Computed values

PtNb₃Ta (Cmmm) by LDA (remark: doubtful: it includes the strain energy of another functional's geometry) → energy of mixing from Ta4Pt and Nb4Pt in the Fmmm structure 1.036 meV/atom
Pt₂Nb₃Ta₅ (Amm2) by LDA (remark: doubtful: it includes the strain energy of another functional's geometry) → energy of mixing from Ta4Pt and Nb4Pt in the Fmmm structure 0.617 meV/atom